First-principles data

formula & symmetry & system & functional & mean outward shift of the defect site's first shell of neighbours [Å] & largest shift of a host atom [Å] \\
\hline
YAl3O6 & R3 & neutral point defect V_O (4-fold site), 40-atom supercell & DFT-LDA & -0.051 & 0.146 \\
PbS2 & I4/mcm & neutral point defect V_S, 24-atom supercell & DFT (PBEsol) & -0.167 & 0.192 \\
TiHfCN & R3m & neutral point defect V_Hf, 28-atom supercell & DFT (PBE) & 0.090 & 0.110 \\
CuAu-ordered GaP0.5As0.5 & - & neutral point defect V_Ga, 32-atom supercell & DFT (PBEsol) & -0.259 & 0.381 \\
InGaSeTe & R3m & neutral point defect Te_In, +1% biaxial strain in the (0001) plane of the ordered structure, 28-atom supercell & PBE+D3(BJ) & 0.118 & 0.465 \\
In6PAs5 & P3m1 & neutral point defect V_As (site 2 of 5), 36-atom supercell & DFT (r2SCAN) & -0.297 & 0.343 \\
GaAl2N3 & P3m1 & neutral point defect V_N (next to 1 Al and 3 Ga), 24-atom supercell & DFT (PBEsol) & -0.068 & 0.079 \\
HfGeO4 & C2/c & neutral point defect V_Ge, 24-atom supercell & DFT (r2SCAN) & 0.121 & 0.130 \\
CdZn6O7 & C2/m & neutral point defect V_O (site 2 of 4), 42-atom supercell & DFT (PBE) & -0.055 & 0.602 \\
HfZr2TiSi8 & Cm & neutral point defect Ti_Si (site 3 of 6), 24-atom supercell & DFT (PBE) & 0.058 & 0.172 \\
wurtzite-derived MgGeN2 & - & neutral point defect V_N (site 2 of 2), 32-atom supercell & DFT (PBEsol) & -0.032 & 0.098 \\
CaFCl & P63/mmc & neutral point defect V_Ca, 24-atom supercell & DFT (PBE) & 0.348 & 0.348 \\
ordered Ge0.5Si0.5O2 & Cmmm & neutral point defect V_Si, 24-atom supercell & DFT (PBEsol) & 0.116 & 0.182 \\
IrNiCuAl3 & P4mm & neutral point defect Al_Ni, 24-atom supercell & DFT (PBE) & 0.097 & 0.157 \\
W3GeSi5 & Fmm2 & neutral point defect V_Si (next to 1 Ge, 4 Si and 5 W), 27-atom supercell & DFT (PBEsol) & -0.013 & 0.143 \\
SnGeSi4N8 & Pm & neutral point defect V_N (site 1 of 8), 28-atom supercell & DFT (PBEsol) & -0.097 & 0.575 \\
Pt7PdGeSi7 & Pm & neutral point defect V_Si (site 4 of 7), 32-atom supercell & DFT (PBEsol) & 0.005 & 0.107 \\
GdRuPdSi2 & I-4m2 & neutral point defect Pd_Si, 25-atom supercell & DFT (PBE) & 0.087 & 0.158 \\
ordered In0.5Al0.5N & P3m1 & neutral point defect Al_In, 36-atom supercell & DFT (r2SCAN) & -0.203 & 0.230 \\
RhCu5Al6 & Pmmm & neutral point defect Rh_Cu (next to 8 Al and 6 Cu), 24-atom supercell & DFT (PBEsol) & 0.003 & 0.035 \\
ordered WS1.5Se0.5 & P3m1 & neutral point defect Se_S (site 2 of 3), 24-atom supercell & PBE+D3(BJ) & 0.024 & 0.025 \\
WMoSeTe3 & P3m1 & neutral point defect Se_Te (site 2 of 3), 24-atom supercell & rev-vdW-DF2 & -0.045 & 0.045 \\
HfNCl & Pmmn & neutral point defect V_Cl, 24-atom supercell & PBE+D3(BJ) & 0.022 & 0.063 \\
GeSi9C2 & Pm & neutral Si-on-C antisite (site 1 of 2), 24-atom cell & DFT (PBEsol) & 0.272 & 0.369 \\